DFT results

At the r2SCAN+rVV10 level, NaTl2U3Se8 (R3m) shows an electronic density of states at the Fermi level N(E_F) of 0.13 per eV per atom.

According to r2SCAN meta-GGA, Ag7Al3 (Pm) has an electronic density of states at the Fermi level N(E_F) of 0.25 per eV per atom.

At the r2SCAN meta-GGA level, ScPd2In3 (Pmc21) shows an electronic density of states at the Fermi level N(E_F) of 0.34 per eV per atom.

According to r2SCAN meta-GGA, WMo2Ru5 (Fmm2) has an electronic density of states at the Fermi level N(E_F) of 0.71 per eV per atom.

At the r2SCAN meta-GGA level, Ca2AgAu7 (P-4m2) shows an electronic density of states at the Fermi level N(E_F) of 0.40 per eV per atom.

At the r2SCAN meta-GGA level, HfMnRuRh (F-43m) shows an electronic density of states at the Fermi level N(E_F) of 0.54 per eV per atom.

At the r2SCAN+rVV10 level, SrSb (P63/mmc) shows an electronic density of states at the Fermi level N(E_F) of 0.25 per eV per atom.

At the r2SCAN meta-GGA level, La2Ag2In (Cmmm) shows an electronic density of states at the Fermi level N(E_F) of 0.77 per eV per atom.

According to r2SCAN meta-GGA, Sr5In5Si (P-6m2) has an electronic density of states at the Fermi level N(E_F) of 0.43 per eV per atom.

According to r2SCAN meta-GGA, Ti4WBi2 (I4/mcm) has an electronic density of states at the Fermi level N(E_F) of 0.38 per eV per atom.

According to r2SCAN meta-GGA, Mn3SiC (Cmcm) has an electronic density of states at the Fermi level N(E_F) of 0.35 per eV per atom.

According to r2SCAN meta-GGA, Zr2Mo3Cr (R-3m) has an electronic density of states at the Fermi level N(E_F) of 0.56 per eV per atom.

At the r2SCAN meta-GGA level, Hf3NiSb7 (Pnma) shows an electronic density of states at the Fermi level N(E_F) of 0.27 per eV per atom.

At the r2SCAN+rVV10 level, SrMgSb2 (I4/mmm) shows an electronic density of states at the Fermi level N(E_F) of 0.19 per eV per atom.

According to r2SCAN meta-GGA, Zintl phase NaTl has an electronic density of states at the Fermi level N(E_F) of 0.26 per eV per atom.

At the r2SCAN meta-GGA level, YAgAl3 (I4mm) shows an electronic density of states at the Fermi level N(E_F) of 0.20 per eV per atom.

According to r2SCAN meta-GGA, Sr2AgSn6 (Amm2) has an electronic density of states at the Fermi level N(E_F) of 0.37 per eV per atom.

At the r2SCAN meta-GGA level, V2Pd4Cu3 (C2/m) shows an electronic density of states at the Fermi level N(E_F) of 0.63 per eV per atom.

At the r2SCAN meta-GGA level, Cu2Zn3Ga (C2/m) shows an electronic density of states at the Fermi level N(E_F) of 0.19 per eV per atom.

According to r2SCAN meta-GGA, CaNi4B (P6/mmm) has an electronic density of states at the Fermi level N(E_F) of 0.52 per eV per atom.

According to r2SCAN meta-GGA, HfCrSi2 (Pbam) has an electronic density of states at the Fermi level N(E_F) of 0.41 per eV per atom.

At the r2SCAN meta-GGA level, U3Ni4P4 (Immm) shows an electronic density of states at the Fermi level N(E_F) of 0.90 per eV per atom.

According to r2SCAN meta-GGA, Nb2Mn3Ru (C2/m) has an electronic density of states at the Fermi level N(E_F) of 1.04 per eV per atom.

According to r2SCAN meta-GGA, NbFe2Ni9 (P4/mmm) has an electronic density of states at the Fermi level N(E_F) of 0.48 per eV per atom.

According to r2SCAN meta-GGA, Hf3CP2 (P-3m1) has an electronic density of states at the Fermi level N(E_F) of 0.30 per eV per atom.

At the r2SCAN meta-GGA level, Ba12Rh2Au5 (C2/m) shows an electronic density of states at the Fermi level N(E_F) of 0.63 per eV per atom.

According to r2SCAN meta-GGA, Ca6PdSi2 (P-62m) has an electronic density of states at the Fermi level N(E_F) of 0.72 per eV per atom.

According to r2SCAN meta-GGA, Y10Sn4C3 (I4/mmm) has an electronic density of states at the Fermi level N(E_F) of 0.37 per eV per atom.

At the r2SCAN+rVV10 level, GdRhI (P-3m1) shows an electronic density of states at the Fermi level N(E_F) of 0.11 per eV per atom.

According to r2SCAN meta-GGA, Pt2Zn3In2 (P63/mmc) has an electronic density of states at the Fermi level N(E_F) of 0.37 per eV per atom.

At the r2SCAN meta-GGA level, Sc2Cu2Ga3 (Cmcm) shows an electronic density of states at the Fermi level N(E_F) of 0.50 per eV per atom.

According to r2SCAN meta-GGA, Mn11Ge8 (Pnma) has an electronic density of states at the Fermi level N(E_F) of 0.45 per eV per atom.